When the H-Zr pair (H_i–Zr_Y) in cubic yttrium(III) oxide (charge -1, spin 1/2, on the Y site with 6 O at a mean 2.28 Å, about C1 symmetry, nucleus: H with 4 Y at 2.28 to 2.35 Å and 5 O at 2.53 to 2.60 Å, part of the defect, 4.43 Å from the atom with the most spin) is calculated with HSE06, the isotropic hyperfine constant a of the ¹H nucleus is -0.05 MHz, the axial component b of the ¹H hyperfine tensor (with A∥ = a + 2b) is 0.54 MHz and the net spin within the atom's Voronoi cell is 0.000 electrons. When a B-for-Be substitution (B_Be) in wurtzite beryllia (net spin 0 μB at charge +1 and 1 μB at charge 0) is calculated with DD-r2SCAN (remark: one charge is never the lowest (negative U); one vibration describes it poorly; from an extrapolated curve; such values missed their lab check), the Huang–Rhys factor S for relaxation in charge state 0 from the geometry of charge state +1 is 51. We ran ωB97M-V//r2SCAN+rVV10 on the ligand transfer Cl* + HBr → Br* + HCl, which hands Br to a top Hf atom (originally bonded to 4 O and 3 Cl) on chlorinated m-HfO2(-111), Cl areal density 9.2 × 10¹⁴ cm⁻² (1.31 nm² cell) (remark: r2SCAN+rVV10 missed its lab check on barriers; a far lower form of the product probably exists; a lower path may exist; includes the strain of a crowded layer) and found that its reverse activation energy from the adsorbed products is 1.72 eV. We ran PBEsol on HSE06 geometries on the La-C pair (La_Al–C_Al) in α-aluminium oxide (space group R-3c, rhombohedral) (charge 0, spin 1/2, about C1 symmetry, nucleus: C with 3 O at 1.34 to 1.42 Å, part of the defect and with the most spin) and found that its carbon-13 contact hyperfine coupling is 622 MHz, its axial component b of the carbon-13 hyperfine tensor (A∥ = a + 2b) is 67.5 MHz and its net spin within the atom's Voronoi cell is 0.640 electrons.